DFT results

rev-vdW-DF2 with HSE06 band edges predicts that a Fe_C center in 4H-CSi in P63mc (on the 2a site with 4 Si neighbours at a mean 1.89 Å, with the pure elements as reservoirs) (remark: not checked against measurements) has an E_form (EF at midgap) of 4.84 eV and a stable charge state q at midgap EF of 0.00 e.